[HSE06 on r2SCAN geometries] amorphous mixed oxide of indium, gallium and zinc in the atomic proportions 2:1:1, Zn atom (bonded to 4 O; 2.61 Å from the defect) at interstitial H (charge -1; as a hydroxyl; nearest metals In at 2.6 Å, Zn at 2.6 Å, In at 2.6 Å, In at 2.6 Å and Zn at 2.7 Å) (remark: such values missed their lab check; a learned potential made the glass; it may ionize in a larger cell; metals trap two of the electrons, and in HSE06 such forms are almost never as stable as charge +1): nuclear quadrupole coupling constant C_Q of ⁶⁷Zn = 33.4 MHz
[r2SCAN] amorphous InGaZnO4, Zn atom (bonded to 4 O; 2.88 Å from the defect) at an O vacancy (charge +2; the missing O was bonded to 1 In, 2 Ga and 1 Zn; nearest metals Ga at 2.3 Å, In at 2.4 Å, Ga at 2.5 Å, Ga at 2.8 Å and Zn at 2.9 Å) (remark: such values missed their lab check; a learned potential made the glass): nuclear quadrupole coupling constant C_Q of ⁶⁷Zn = 33.7 MHz, η (EFG) = 0.29
[r2SCAN with semicore states] amorphous mixed oxide of indium, gallium and zinc in the atomic proportions 1:3:2, Zn atom (bonded to 4 O at 1.91 to 2.11 Å), sample 5, generated by quenching, no defect introduced (remark: such values missed their lab check; a learned potential made the glass): nuclear quadrupole coupling constant C_Q of ⁶⁷Zn = 23.4 MHz
[HSE06 on r2SCAN geometries] Ga-Zn-O in the amorphous phase (Ga:Zn at. ratio 2:1), Zn atom (bonded to 4 O; 2.40 Å from the defect) at interstitial H (charge -1; as H on metal; nearest metals Zn at 1.6 Å, Zn at 1.7 Å, Zn at 2.4 Å, Zn at 2.8 Å and Ga at 3.5 Å) (remark: such values missed their lab check; a learned potential made the glass; usually not the lowest form at this charge; includes a lasting rearrangement of the glass): nuclear quadrupole coupling constant C_Q of ⁶⁷Zn = 20.8 MHz